When the gas-phase dissociation i-C3F7OCH3⁺ → (CF3)2CFOCH2⁺ + H (parent molecule: heptafluoroisopropyl methyl ether) is calculated with ωB97M-V//ωB97X-D3(BJ) (remark: not checked against measurements), the dissociation energy at 0 K is 1.28 eV.
When the gas-phase dissociation TaCl5(PH3)⁺ (in loosely held pieces) → TaCl4(PH3)⁺ + Cl is calculated with ωB97M-V//ωB97X-D3(BJ) (remark: not checked against measurements; DFT may falsely share the charge between the ion's pieces), the dissociation energy at 0 K is 1.08 eV.
We ran ωB97M-V//ωB97X-D3(BJ) on the gas-phase dissociation SnMe2(NH2)2⁺ → SnMe2(NH2) + NH2⁺ (remark: not checked against measurements) and found that its dissociation energy at 0 K is 6.25 eV.
When the gas-phase dissociation ZrCpH3⁻ → ZrH3⁻ + Cp is calculated with ωB97M-V//ωB97X-D3(BJ) (remark: not checked against measurements; a ground state's spin is unsure), the dissociation energy at 0 K is 4.63 eV.
When the gas-phase dissociation Pd(PMe3)⁺ → Pd + PMe3⁺ is calculated with ωB97M-V//ωB97X-D3(BJ) (remark: not checked against measurements; unsure, as CCSD(T) disagrees), the dissociation energy at 0 K is 2.94 eV.
When the gas-phase dissociation AsH2(SiMe3)⁺ → AsH(SiMe3) + H⁺ is calculated with ωB97M-V//ωB97X-D3(BJ) (remark: not checked against measurements), the dissociation energy at 0 K is 8.43 eV.
When the gas-phase dissociation Ga(vinyl)3⁻ → Ga(vinyl)2⁻ + C2H3 is calculated with ωB97M-V//ωB97X-D3(BJ) (remark: not checked against measurements), the dissociation energy at 0 K is 2.54 eV.
We ran ωB97M-V//ωB97X-D3(BJ) on O loss from GaO2⁺ to give GaO⁺ in the gas phase (remark: not checked against measurements; unsure, as CCSD(T) disagrees; a ground state's spin is unsure) and found that its dissociation energy at 0 K is 2.46 eV.
When GaH⁻ formation by gas-phase elimination of atomic Br from GaHBr⁻ is calculated with ωB97M-V//ωB97X-D3(BJ) (remark: not checked against measurements), the dissociation energy at 0 K is 4.27 eV.
We ran ωB97M-V//ωB97X-D3(BJ) on the gas-phase dissociation TaCl3(NMe2)⁻ → TaCl2(NMe2) + Cl⁻ (remark: not checked against measurements; a ground state's spin is unsure; spin-contaminated) and found that its dissociation energy at 0 K is 2.11 eV.
We ran ωB97M-V//ωB97X-D3(BJ) on the gas-phase dissociation C5Me5⁻ → C9H12⁻ (SMILES CC1=C(C)C(C)=C(C)[C]1) + CH3 (parent molecule: pentamethylcyclopentadienyl radical) (remark: not checked against measurements) and found that its dissociation energy at 0 K is 4.48 eV.
When the gas-phase dissociation As(tBu)Cl2⁻ → AsCl2⁻ + tBu is calculated with ωB97M-V//ωB97X-D3(BJ) (remark: not checked against measurements; a ground state's spin is unsure), the dissociation energy at 0 K is 1.95 eV.